formula  space group  theory  remark  highest phonon wavenumber at q = 0 (without LO–TO splitting) [cm-1]
CoCu3  Cmmm, #65  PET-OMat-S (machine-learned potential)  without LO-TO splitting  265